Simulation summary

hexagonal NbN (niobium(III) nitride) in P-6m2, vacancy-mediated Ga diffusion, on Nb's site, paired with a vacancy of Nb by r²SCAN (remark: not checked against measurements) -> solute-vacancy binding energy (positive if they attract) 0.51 eV
Ti3SiC2 in P63/mmc, Y migration by the vacancy mechanism, on Si's site, paired with a vacancy of Si by RPBE on r2SCAN geometries (remark: not checked against measurements) -> solute-vacancy binding energy (positive if they attract) -0.08 eV
trigonal Ni2Al3 in P-3m1, vacancy-mediated Ir diffusion, on Ni's site, paired with a vacancy of Ni by PBEsol on r2SCAN geometries (remark: not checked against measurements) -> solute-vacancy binding energy (positive if they attract) 0.08 eV
RuTi in Pm-3m, Li migration by the vacancy mechanism, on Ru's site, paired with a vacancy of Ru by RPBE on r2SCAN geometries (remark: not checked against measurements) -> solute-vacancy binding energy (positive if they attract) 0.02 eV
tetragonal TiAlN2 in I41/amd, N-vacancy-assisted migration of N-site Pd, an ordered alloy by r²SCAN (remark: not checked against measurements) -> solute-vacancy binding energy (positive if they attract) 1.13 eV
orthorhombic Ni2Si (dinickel silicide) in Pnma, vacancy-mediated Y diffusion, on Ni's site, paired with a vacancy of Ni, axes b < a < c by PBEsol on r2SCAN geometries (remark: not checked against measurements; the host rearranges differently round the pair and the lone vacancy) -> solute-vacancy binding energy (positive if they attract) 0.59 eV
hexagonal NbB2 (niobium diboride) in P6/mmm, vacancy-mediated Fe diffusion, on Nb's site, paired with a vacancy of Nb by RPBE on r2SCAN geometries (remark: not checked against measurements) -> solute-vacancy binding energy (positive if they attract) -0.01 eV
TiSi in Pnma, Pt migration by the vacancy mechanism, on Si's site, paired with a vacancy of Si, axes b < c < a by r²SCAN (remark: not checked against measurements) -> solute-vacancy binding energy (positive if they attract) 0.31 eV